First-principles data

Q: What does transition-state theory on r2SCAN+rVV10 give for the reaction O-H* + HfCl4 → O-HfCl3* + HCl at a full inhibitor layer of p-toluidine (bound by toluidine + OH* → C7H8N* + H2O; 4.2 per nm²) on amorphous HfO2 with 6.7 OH per nm² (1.19 nm² cell, gas at 10 Pa) (remark: not checked against measurements; an unconfirmed saddle; one patch of a glass that a learned potential made; other bonds change too; with estimated vibrations)?
A: The log10(A / s⁻¹) for the reaction from the adsorbed state at 250 °C is 11.4 and the lg(k/s⁻¹) for the reaction starting from the adsorbed state, 250 °C is -4.3.

Task: estimate the transition-state theory on rev-vdW-DF2//r2SCAN+rVV10 result for Mo(CO)6 adsorbed on a full inhibitor layer of butanal (bound by butanal → C4H7O* + ½ H2; 5.6 per nm²) on clean (100)-oriented TiN surface (cell footprint 1.78 nm²) (remark: not checked against measurements; with estimated vibrations).
Answer: log10[k_des,mol (s⁻¹)] at 150 °C 12.5